LAK on r2SCAN geometries run on underdense amorphous InGaZnO4 of density 4.75 g/cm³, In atom (bonded to 4 O; to 5 O without the defect; 2.40 Å from the defect) at an O vacancy (charge +2; the missing O was bonded to 2 In and 1 Ga; nearest metals Ga at 2.0 Å, In at 2.4 Å, Zn at 2.8 Å, Ga at 2.8 Å and In at 2.8 Å) (remark: such values missed their lab check, which had only other elements; a learned potential made the glass; includes a lasting rearrangement of the glass) finished: ¹¹⁵In quadrupolar coupling constant C_Q = -254 MHz